DFT results

Ta₂PtTe₆ (C2/m, monoclinic) by r²SCAN+D3(BJ) => ⟨d_NN⟩ (Ta site, 8-fold coordination) 2.881 angstrom